Calculated properties

Y2(CO3)3 [I213, cubic], lithium in an interstitial position (Li(i))
functional: r2SCAN with HSE06 band edges
remark: further charges may be stable
N_unpaired (q = +1): 0.00
N_unpaired (q = 0): 1